According to r²SCAN, NbAl3 (I4/mmm) (TiAl3-type (D022) structure, pulled in tension along [100] under a constant hydrostatic tension of 2 GPa, other stresses allowed to relax, stress and strain zeroed at the hydrostatic state) has an effective elastic modulus of the slowest sound wave at tensile strain ε = 10% of 53.0 GPa and an effective elastic modulus of the slowest sound wave at tensile strain ε = 12.5% of 35.7 GPa.

According to r2SCAN+rVV10, SnS2 (P-3m1) (1T polytype, uniaxial tension along [2-1-10], all other stress components relaxed) (remark: past the first instability in r2SCAN+rVV10) has an effective elastic modulus of the slowest sound wave at tensile strain ε = 17.5% of 8.4 GPa, an effective elastic modulus of the slowest sound wave at tensile strain ε = 20% of 6.7 GPa and an effective elastic modulus of the slowest sound wave at tensile strain ε = 22.5% of 5.1 GPa.

At the r²SCAN level, CdTe (F-43m) (in biaxial tension in (110), equal strains in the plane, free along its normal) shows a smallest elastic wave modulus when biaxially strained by 8% of 4.5 GPa and a smallest elastic wave modulus when biaxially strained by 10% of 3.8 GPa.

According to r²SCAN, NbC (Fm-3m) (tensile loading in the [100] direction, uniaxial stress state) (remark: past the first instability in r2SCAN) has an effective elastic modulus of the slowest sound wave at tensile strain ε = 7.5% of 138.6 GPa and an effective elastic modulus of the slowest sound wave at tensile strain ε = 12.5% of 58.4 GPa.

At the r²SCAN level, TiAl3 (I4/mmm) (D022 structure, [110] tensile loading, all other stress components relaxed to zero) (remark: run without spin, though a magnetic state lies lower at the highest stress) shows an effective elastic modulus of the slowest sound wave at tensile strain ε = 15% of 16.2 GPa.